Computed values

Q: What does r2SCAN give for an O atom (bonded to 1 Ga and 3 Zn; 3.07 Å from the defect) at an O vacancy (charge +2; the missing O was bonded to 1 In and 3 Zn; nearest metals Zn at 1.9 Å, Zn at 2.4 Å, Zn at 2.4 Å, In at 2.6 Å and Zn at 3.1 Å) in amorphous In-Ga-Zn oxide (In:Ga:Zn = 2:1:2) (remark: not checked against measurements; a learned potential made the glass; without the cell's charged background, about 0.2 eV higher per unit of positive charge; with the core hole its sign may differ)?
A: The initial-state O 1s core-level shift (CLS) from the mean O binding energy in the defect-free film is -0.52 eV and the initial-state oxygen 1s core-electron binding energy minus that of the same atom without the defect is -0.17 eV.

Q: What does r2SCAN give for an O atom (neighbours Zn at 1.83 Å (which has 3 O), Zn at 1.96 Å (4 O), Zn at 2.02 Å (4 O), In at 2.40 Å (6 O); 2.82 Å from the defect) at an O vacancy (charge +2; the missing O was bonded to 1 Ga and 3 Zn; nearest metals Zn at 2.2 Å, Ga at 2.2 Å, Zn at 2.2 Å, Zn at 2.6 Å and Ga at 3.2 Å) in In-Ga-Zn oxide (amorphous, 2:1:3 metal atomic ratio) (remark: not checked against measurements; a learned potential made the glass; includes a lasting rearrangement of the glass; without the cell's charged background, about 0.2 eV higher per unit of positive charge; with the core hole its sign may differ)?
A: The initial-state O 1s core-level shift (CLS) from the mean O binding energy in the defect-free film is 0.80 eV and the initial-state oxygen 1s core-electron binding energy minus that of the same atom without the defect is 0.97 eV.

Q: What does r2SCAN give for an O atom (bonded to 4 Ga; 3.63 Å from the defect) at an O vacancy (charge 0; the missing O was bonded to 3 Ga; nearest metals Ga at 1.7 Å, Ga at 1.7 Å, Ga at 2.1 Å, Ga at 3.1 Å and Ga at 3.2 Å) in amorphous Ga2O3 (remark: not checked against measurements; a learned potential made the glass; with the core hole its sign may differ)?
A: The initial-state O 1s core-level shift (CLS) from the mean O binding energy in the defect-free film is 0.12 eV and the initial-state oxygen 1s core-electron binding energy minus that of the same atom without the defect is -0.09 eV.

Task: estimate the r2SCAN result for an O atom (bonded to 2 Ga and 2 Zn; 3.79 Å from the defect) at an O vacancy holding one H (charge +1; as H on metal; the missing O was bonded to 4 Zn; nearest metals Zn at 1.7 Å, Zn at 2.0 Å, Zn at 2.2 Å, Zn at 2.7 Å and Zn at 3.2 Å) in amorphous oxide of Ga and Zn in the atomic ratio 1:2 (remark: not checked against measurements; a learned potential made the glass; without the cell's charged background, about 0.2 eV higher per unit of positive charge; with the core hole its sign may differ).
Answer: initial-state O 1s core-level shift (CLS) from the mean O binding energy in the defect-free film 0.10 eV and initial-state oxygen 1s core-electron binding energy minus that of the same atom without the defect 0.01 eV

Task: estimate the r2SCAN result for an O atom (bonded to 4 In; 2.55 Å from the defect) at interstitial H (charge -1; as H on metal; nearest metals Zn at 1.7 Å, In at 1.9 Å, In at 2.2 Å, In at 2.8 Å and In at 3.2 Å) in amorphous In-Ga-Zn oxide (In:Ga:Zn = 3:1:2) (remark: not checked against measurements; a learned potential made the glass; usually not the lowest form at this charge; without the cell's charged background, about 0.2 eV higher per unit of positive charge; with the core hole its sign may differ).
Answer: initial-state O 1s core-level shift (CLS) from the mean O binding energy in the defect-free film -0.29 eV and initial-state oxygen 1s core-electron binding energy minus that of the same atom without the defect -0.26 eV

Task: estimate the r2SCAN result for an O atom (bonded to 2 In and 2 Zn; 2.12 Å from the defect) at an O vacancy holding one H (charge -1; as H on metal; the missing O was bonded to 3 In and 1 Zn; nearest metals In at 1.6 Å, In at 2.0 Å, Zn at 2.3 Å, In at 2.7 Å and In at 3.6 Å) in amorphous In-Zn oxide (In:Zn = 1:3) (remark: not checked against measurements; a learned potential made the glass; it may ionize in a larger cell; metals trap two of the electrons, and in HSE06 such forms are almost never as stable as charge +1; without the cell's charged background, about 0.2 eV higher per unit of positive charge; with the core hole its sign may differ).
Answer: initial-state O 1s core-level shift (CLS) from the mean O binding energy in the defect-free film -0.02 eV and initial-state oxygen 1s core-electron binding energy minus that of the same atom without the defect 0.22 eV

Q: What does r2SCAN give for an O atom (bonded to 2 Ga and 1 Zn; 3.71 Å from the defect) at interstitial H (charge +1; as a hydroxyl; nearest metals Zn at 2.2 Å, Ga at 2.3 Å, Zn at 2.4 Å, Zn at 2.6 Å and Ga at 2.6 Å) in amorphous oxide of Ga and Zn in the atomic ratio 1:1 (remark: not checked against measurements; a learned potential made the glass; without the cell's charged background, about 0.2 eV higher per unit of positive charge; with the core hole its sign may differ)?
A: The initial-state O 1s core-level shift (CLS) from the mean O binding energy in the defect-free film is 0.35 eV and the initial-state oxygen 1s core-electron binding energy minus that of the same atom without the defect is 0.11 eV.

Q: What does r2SCAN give for an O atom (bonded to 3 In and 1 Zn; 3.84 Å from the defect) at two interstitial H from a split H2 (charge 0; as one H on metal and a hydroxyl; the metals nearest to either H are In at 1.8 Å, Zn at 2.3 Å, Zn at 2.4 Å, In at 2.8 Å and In at 2.8 Å) in amorphous oxide of In and Zn in the atomic ratio 5:1 (remark: not checked against measurements; a learned potential made the glass; with the core hole its sign may differ)?
A: The initial-state O 1s core-level shift (CLS) from the mean O binding energy in the defect-free film is 0.09 eV and the initial-state oxygen 1s core-electron binding energy minus that of the same atom without the defect is 0.16 eV.

Task: estimate the r2SCAN result for an O atom (bonded to 2 Ga; 2.84 Å from the defect) at an O vacancy holding two H (charge 0; as two H on metals; the missing O was bonded to 1 In and 2 Ga; nearest metals Ga at 1.6 Å, Ga at 2.1 Å, In at 2.4 Å, Ga at 3.2 Å and Ga at 3.6 Å) in amorphous oxide of In and Ga in the atomic ratio 1:5 (remark: not checked against measurements; a learned potential made the glass; with the core hole its sign may differ).
Answer: initial-state O 1s core-level shift (CLS) from the mean O binding energy in the defect-free film -1.30 eV and initial-state oxygen 1s core-electron binding energy minus that of the same atom without the defect -0.01 eV

Q: What does r2SCAN give for an O atom (bonded to 3 In and 1 Zn; to 3 In without the defect; 2.70 Å from the defect) at interstitial H (charge -1; as H on metal; nearest metals In at 2.0 Å, In at 2.1 Å, In at 2.8 Å, In at 3.0 Å and Zn at 3.0 Å) in amorphous oxide of In and Zn in the atomic ratio 2:1 (remark: not checked against measurements; a learned potential made the glass; usually not the lowest form at this charge; includes a lasting rearrangement of the glass; without the cell's charged background, about 0.2 eV higher per unit of positive charge; with the core hole its sign may differ)?
A: The initial-state O 1s core-level shift (CLS) from the mean O binding energy in the defect-free film is 0.39 eV and the initial-state oxygen 1s core-electron binding energy minus that of the same atom without the defect is 0.22 eV.

Task: estimate the r2SCAN result for an O atom (bonded to 4 In; 2.85 Å from the defect) at an O vacancy holding one H (charge +1; as H on metal; the missing O was bonded to 2 In and 1 Ga; nearest metals In at 1.8 Å, In at 2.2 Å, Ga at 2.8 Å, In at 3.2 Å and In at 3.6 Å) in In-Ga-Zn oxide (amorphous, 10:1:1 metal atomic ratio) (remark: not checked against measurements; a learned potential made the glass; without the cell's charged background, about 0.2 eV higher per unit of positive charge; with the core hole its sign may differ).
Answer: initial-state O 1s core-level shift (CLS) from the mean O binding energy in the defect-free film 0.44 eV and initial-state oxygen 1s core-electron binding energy minus that of the same atom without the defect 0.17 eV

Q: What does r2SCAN give for an O atom (bonded to 1 In, 1 Ga and 2 Zn; to 1 In, 1 Ga and 1 Zn without the defect; 2.50 Å from the defect) at an O vacancy (charge +2; the missing O was bonded to 4 Zn; nearest metals Zn at 2.0 Å, Zn at 2.1 Å, Zn at 2.1 Å, Zn at 2.3 Å and Ga at 3.3 Å) in In-Ga-Zn oxide (amorphous, 5:1:6 metal atomic ratio) (remark: not checked against measurements; a learned potential made the glass; without the cell's charged background, about 0.2 eV higher per unit of positive charge; with the core hole its sign may differ)?
A: The initial-state O 1s core-level shift (CLS) from the mean O binding energy in the defect-free film is 0.75 eV and the initial-state oxygen 1s core-electron binding energy minus that of the same atom without the defect is 0.32 eV.

Task: estimate the r2SCAN result for an O atom (bonded to 3 Ga; to 1 In and 3 Ga without the defect; 2.73 Å from the defect) at an O vacancy holding two H (charge +2; as one H on metal and a hydroxyl; the missing O was bonded to 1 In and 2 Ga; nearest metals Ga at 1.8 Å, In at 2.2 Å, Ga at 2.5 Å, Ga at 3.4 Å and Ga at 3.8 Å) in In-Ga-Zn oxide (amorphous, 2:3:1 metal atomic ratio) (remark: not checked against measurements; a learned potential made the glass; without the cell's charged background, about 0.2 eV higher per unit of positive charge; with the core hole its sign may differ).
Answer: initial-state O 1s core-level shift (CLS) from the mean O binding energy in the defect-free film 0.05 eV and initial-state oxygen 1s core-electron binding energy minus that of the same atom without the defect 0.15 eV

Q: What does r2SCAN give for an O atom (bonded to 2 In and 1 Ga; 3.95 Å from the defect) at an O vacancy with one H 2.2 Å away (charge -1; as H on metal; the missing O was bonded to 4 In; the metals nearest to the vacant site are In at 1.8 Å, In at 2.0 Å, In at 2.4 Å, In at 2.6 Å and In at 3.7 Å) in amorphous In-Ga-Zn oxide (In:Ga:Zn = 3:1:1) (remark: not checked against measurements; a learned potential made the glass; it may ionize in a larger cell; metals trap two of the electrons, and in HSE06 such forms are almost never as stable as charge +1; without the cell's charged background, about 0.2 eV higher per unit of positive charge; with the core hole its sign may differ)?
A: The initial-state O 1s core-level shift (CLS) from the mean O binding energy in the defect-free film is -0.32 eV and the initial-state oxygen 1s core-electron binding energy minus that of the same atom without the defect is -0.11 eV.

Task: estimate the r2SCAN result for an O atom (bonded to 2 Ga and 1 Zn; 3.79 Å from the defect) at interstitial H (charge -1; as a hydroxyl; nearest metals Ga at 2.3 Å, Ga at 2.4 Å, Ga at 2.6 Å, Zn at 2.7 Å and Ga at 3.1 Å) in amorphous oxide of Ga and Zn in the atomic ratio 5:1 (remark: not checked against measurements; a learned potential made the glass; metals trap two of the electrons; without the cell's charged background, about 0.2 eV higher per unit of positive charge; with the core hole its sign may differ).
Answer: initial-state O 1s core-level shift (CLS) from the mean O binding energy in the defect-free film -0.45 eV and initial-state oxygen 1s core-electron binding energy minus that of the same atom without the defect -0.50 eV

Task: estimate the r2SCAN result for an O atom (bonded to 1 Ga and 3 Zn; 3.35 Å from the defect) at an O vacancy (charge +2; the missing O was bonded to 1 In and 2 Ga; nearest metals Ga at 1.7 Å, In at 2.4 Å, Ga at 2.9 Å, Ga at 3.0 Å and In at 3.4 Å) in In-Ga-Zn oxide (amorphous, 3:2:1 metal atomic ratio) (remark: not checked against measurements; a learned potential made the glass; includes a lasting rearrangement of the glass; without the cell's charged background, about 0.2 eV higher per unit of positive charge; with the core hole its sign may differ).
Answer: initial-state O 1s core-level shift (CLS) from the mean O binding energy in the defect-free film 0.16 eV and initial-state oxygen 1s core-electron binding energy minus that of the same atom without the defect -0.15 eV

Task: estimate the r2SCAN result for an O atom (bonded to 4 Zn; 3.71 Å from the defect) at an O vacancy with one H 4.6 Å away (charge -1; as H on metal; the missing O was bonded to 3 In and 1 Zn; the metals nearest to the vacant site are In at 1.7 Å, In at 2.3 Å, In at 2.5 Å, In at 2.5 Å and Zn at 3.5 Å) in amorphous oxide of In and Zn in the atomic ratio 1:1 (remark: not checked against measurements; a learned potential made the glass; it may ionize in a larger cell; metals trap two of the electrons, and in HSE06 such forms are almost never as stable as charge +1; without the cell's charged background, about 0.2 eV higher per unit of positive charge; with the core hole its sign may differ).
Answer: initial-state O 1s core-level shift (CLS) from the mean O binding energy in the defect-free film -0.61 eV and initial-state oxygen 1s core-electron binding energy minus that of the same atom without the defect -0.36 eV

Task: estimate the r2SCAN result for an O atom (bonded to 1 In and 2 Ga; 3.44 Å from the defect) at an O vacancy (charge +2; the missing O was bonded to 1 In and 1 Ga; nearest metals In at 2.3 Å, Zn at 2.9 Å, Ga at 3.1 Å, In at 3.2 Å and In at 3.3 Å) in amorphous InGaZnO4 (cooled at 3 K/ps) (remark: not checked against measurements; a learned potential made the glass; includes a lasting rearrangement of the glass; without the cell's charged background, about 0.2 eV higher per unit of positive charge; with the core hole its sign may differ).
Answer: initial-state O 1s core-level shift (CLS) from the mean O binding energy in the defect-free film 0.25 eV and initial-state oxygen 1s core-electron binding energy minus that of the same atom without the defect 0.04 eV

Task: estimate the r2SCAN result for an O atom (bonded to 1 Ga and 3 Zn; 3.07 Å from the defect) at interstitial H (charge -1; as H on metal; nearest metals Zn at 1.7 Å, In at 2.0 Å, In at 2.8 Å, Zn at 3.1 Å and Ga at 3.4 Å) in In-Ga-Zn oxide (amorphous, 1:1:2 metal atomic ratio) (remark: not checked against measurements; a learned potential made the glass; usually not the lowest form at this charge; without the cell's charged background, about 0.2 eV higher per unit of positive charge; with the core hole its sign may differ).
Answer: initial-state O 1s core-level shift (CLS) from the mean O binding energy in the defect-free film 0.19 eV and initial-state oxygen 1s core-electron binding energy minus that of the same atom without the defect -0.20 eV

Task: estimate the r2SCAN result for an O atom (bonded to 1 Ga and 2 Zn; 2.54 Å from the defect) at an O vacancy holding one H (charge +1; as H on metal; the missing O was bonded to 2 Ga and 1 Zn; nearest metals Ga at 1.8 Å, Ga at 1.8 Å, Zn at 2.6 Å, Zn at 3.2 Å and Ga at 3.4 Å) in amorphous In-Ga-Zn oxide (In:Ga:Zn = 1:3:6) (remark: not checked against measurements; a learned potential made the glass; without the cell's charged background, about 0.2 eV higher per unit of positive charge; with the core hole its sign may differ).
Answer: initial-state O 1s core-level shift (CLS) from the mean O binding energy in the defect-free film -0.20 eV and initial-state oxygen 1s core-electron binding energy minus that of the same atom without the defect 0.29 eV

Task: estimate the r2SCAN result for an O atom (bonded to 1 Ga and 3 Zn; 3.93 Å from the defect) at interstitial H (charge -1; as a hydroxyl; nearest metals Zn at 2.3 Å, Zn at 2.3 Å, Zn at 2.4 Å, Zn at 2.4 Å and Zn at 2.5 Å) in amorphous Ga-Zn oxide (Ga:Zn = 1:5) (remark: not checked against measurements; a learned potential made the glass; it may ionize in a larger cell; metals trap two of the electrons, and in HSE06 such forms are almost never as stable as charge +1; includes a lasting rearrangement of the glass; without the cell's charged background, about 0.2 eV higher per unit of positive charge; with the core hole its sign may differ).
Answer: initial-state O 1s core-level shift (CLS) from the mean O binding energy in the defect-free film -0.05 eV and initial-state oxygen 1s core-electron binding energy minus that of the same atom without the defect -0.10 eV

Task: estimate the r2SCAN result for an O atom (bonded to 2 Ga and 1 Zn; 2.94 Å from the defect) at an O vacancy (charge +2; the missing O was bonded to 1 In and 2 Ga; nearest metals Ga at 2.4 Å, In at 2.5 Å, Ga at 2.5 Å, Zn at 2.9 Å and Zn at 3.3 Å) in In-Ga-Zn oxide (amorphous, 1:3:2 metal atomic ratio) (remark: not checked against measurements; a learned potential made the glass; without the cell's charged background, about 0.2 eV higher per unit of positive charge; with the core hole its sign may differ).
Answer: initial-state O 1s core-level shift (CLS) from the mean O binding energy in the defect-free film 0.16 eV and initial-state oxygen 1s core-electron binding energy minus that of the same atom without the defect 0.21 eV

Q: What does r2SCAN give for an O atom (bonded to 4 Zn; 2.68 Å from the defect) at interstitial H (charge +1; as a hydroxyl; nearest metals Zn at 2.4 Å, Zn at 2.4 Å, Zn at 2.5 Å, Zn at 2.8 Å and Zn at 2.8 Å) in amorphous In-Zn oxide (In:Zn = 1:5) (remark: not checked against measurements; a learned potential made the glass; without the cell's charged background, about 0.2 eV higher per unit of positive charge; with the core hole its sign may differ)?
A: The initial-state O 1s core-level shift (CLS) from the mean O binding energy in the defect-free film is -0.19 eV and the initial-state oxygen 1s core-electron binding energy minus that of the same atom without the defect is -0.16 eV.

Q: What does r2SCAN give for an O atom (bonded to 2 In, 1 Ga and 1 Zn; 3.40 Å from the defect) at interstitial H (charge +1; as a hydroxyl; nearest metals Zn at 2.4 Å, In at 2.5 Å, Zn at 2.5 Å, In at 2.6 Å and Zn at 2.7 Å) in In-Ga-Zn oxide (amorphous, 1:1:4 metal atomic ratio) (remark: not checked against measurements; a learned potential made the glass; includes a lasting rearrangement of the glass; without the cell's charged background, about 0.2 eV higher per unit of positive charge; with the core hole its sign may differ)?
A: The initial-state O 1s core-level shift (CLS) from the mean O binding energy in the defect-free film is 0.21 eV and the initial-state oxygen 1s core-electron binding energy minus that of the same atom without the defect is 0.20 eV.